[PBEsol] tetragonal Fr2AsOCl4F in No. 107 (remark: doubtful): hole effective mass m_h* harmonically averaged over directions = 5.507 m_e
[B1WC] orthorhombic Hg3STe2 in No. 44: atomic volume = 30.9 Å3/atom
[TASK] tetragonal Ga2AlBN4 in No. 111: average electron effective mass = 0.30 m_e
[PBEsol] trigonal ordered Hf0.5Ti0.5SiC2 in No. 156: ΔE_f = -0.05 eV atom⁻¹
[r2SCAN+D3(BJ)-ATM] tetragonal Cs2TeO4 in No. 121: atomic volume = 33.2 Å3/atom
[rMS-RPBEl] rhombohedral CaSb2SnO6 in No. 146, [1-100], [0001] shear strain component = +2.25% (remark: doubtful): theoretical direct band gap = 3.358 eV
[PET-MAD-S 1.6 (machine-learned potential)] orthorhombic Sc4Pd4Ag3Au intermetallic in No. 44: ΔE_f = -0.68 eV atom⁻¹
[PBEsol] tetragonal tantalum palladium antimonide TaPd6Sb in No. 123: resistivity ρ at 300 K = 34.9 μΩ-cm